First-principles data

| formula | system | method | remark | zero-point correction to the adsorption energy before reaction [eV] | zero-point correction to the reaction energy (from the separated reactants to the separated products) [eV] |
|---|---|---|---|---|---|
| Si(111) whose top-layer Si atoms each carry one F | etch step (*Si)3Si• + Br2(g) → (*Si)3SiBr + Br(g) (the dangling bond taking Br from Br2), cell area 1.15 nm² | r2SCAN+rVV10 | without the halogen atom's spin-orbit coupling | 0.01 | 0.01 |